Ag2GeHgTe4 (I-4), (001)-plane biaxial strain: +1.5% by HSE06 => computed electronic band gap 0.54 eV
BiMn2 (P4/nmm) by PBEsol (remark: not the ground state; doubtful: the run may have ended in a false, metastable or unconverged electronic or spin state) => elastic stiffness coefficient c11 104.2 GPa, elastic stiffness coefficient c12 55.86 GPa, elastic stiffness coefficient c13 -28.32 GPa, elastic stiffness coefficient c33 -275.2 GPa
GeHfNi2 (P6_3/mmc) by MACE-MPA-0 (machine-learned potential) => lowest zone-centre optic mode frequency (negative when imaginary) 84.96 cm-1
AlAsGaP (R3m), -3% [0001] uniaxial strain, lateral dimensions fixed by PBEsol => lowest zone-centre optic mode frequency (negative when imaginary) 66.02 cm-1
B2CS (I-42d) by mTASK => electron effective mass m* 0.32 m_0
LaNO2Y2 (P-3m1) by MACE-MPA-0 (machine-learned potential) => compression modulus 137 GPa
orthorhombic tridymite (SiO2) (C2221), +2% biaxial strain in the (100) plane, other dimensions held by HSE06 => mean nearest-neighbour distance 1.609 angstrom, minimum distance from Si to its nearest neighbors 1.607 angstrom, largest Si–ligand distance in the first coordination shell 1.614 angstrom
Pb7SnTe8 (P4/mmm) by rVV10 (remark: doubtful: it includes the strain energy of another functional's geometry) => formation enthalpy -0.38 eV/atom
MgY2Ag (P4/mmm) by HSE06 => mean atomic volume 25.8 Å³ per atom
HfS2Se2Sn (Imm2) by PBEsol => formation enthalpy -0.87 eV/atom
InMn4Nb (F-43m) by MS-B86bl => density of electronic states g(E) within roughly 0.2 eV on either side of the Fermi level 0.967 states/eV per atom, electron spin polarization in an energy window around E_F 58.09 %, largest local magnetic moment (spin contribution) 1.220 Bohr magnetons
H6IrK2Na (Fm-3m), (110)-plane biaxial strain: -0.8% by r²SCAN => lowest zone-centre optic mode frequency (negative when imaginary) 129.1 cm-1, average ε_∞ 3.229, directionally averaged long-wavelength refractive index 1.797
Ge2NiPtTi2 (R3m), uniaxial strain ε = -2% along [0001] by r²SCAN => computed electronic band gap 0.93 eV
BaRhZn2 (R-3m) by HSE03+SOC => mean atomic volume 24.0 Å³ per atom
Ba4ISbTe2 (I4/mmm) by DD-r2SCANH => computed electronic band gap 1.63 eV
IrMg4Mn (I422) by AM05 => computed electronic band gap 0.00 eV